DFT results

Task: estimate the PBEsol (partly with r2SCAN force constants) + T-matrix result for Pd on C's site in 3C-SiC (F-43m) (charge +2) (remark: not checked against measurements; the defect's scattering is probably a little low; a weak resonance can come from the cell's size; from a small supercell, whose images affect the defect strongly).
Answer: phonon frequency at the scattering resonance 2.4 THz